Computed values

Zr3AlO (Cmcm) was studied in r²SCAN, where its calculated electronic band gap equals 0.00 eV.
Within r²SCAN, La3Ga3Al2SnO14 (P321) is found to have a calculated electronic band gap of 4.47 eV.
As measured, BaGa2SiSe6 (trigonal, R3) has a band gap of 2.88 eV. BaGa2SiSe6 (P1) (start: r²SCAN) was studied in GW (G0W0@r2SCAN), where its calculated electronic band gap equals 3.68 eV.
Within r²SCAN, CsSb2F7 (C2/c) is found to have a calculated electronic band gap of 4.84 eV.
Experiment gives As2Se3 (amorphous) an optical gap of 1.76 eV (Tauc plot). Within r2SCAN+D4, As2Se3 (R-3m) is found to have a calculated electronic band gap of 0.60 eV.
Sc2Ag3 (I4/mmm) was studied in r²SCAN, where its calculated electronic band gap equals 0.00 eV.
Ca2GaGeN (P21/m) was studied in HSE, where its calculated electronic band gap equals 0.40 eV.
In the lab, BaGe2 (Pnma) shows a band gap of 1.0 eV (orthorhombic). BaGe2 (Pnma) was studied in r²SCAN, where its calculated electronic band gap equals 0.81 eV.
CaGe4O9 (C2) was studied in DD-r2SCANH with spin-orbit coupling, where its calculated electronic band gap equals 6.86 eV.
Within r2SCAN+U, BaY2ZnO5 (Pnma) (nonmagnetic calculation) is found to have a calculated electronic band gap of 3.67 eV.
Within DD-r2SCANH with spin-orbit coupling, ordered Mg0.125Zn0.875O (P3m1) is found to have a calculated electronic band gap of 3.80 eV.
Within r2SCAN+rVV10, Co2Ga2Ge (P-3m1) is found to have a calculated electronic band gap of 0.00 eV.